- C₄H₁₄Li₂O₁₂P₄ [C2/c]: r2SCAN+rVV10 O 2p orbital occupancy per atom 5.0, DOS-weighted average of E − E_VBM over occupied O 2p states -2.71 eV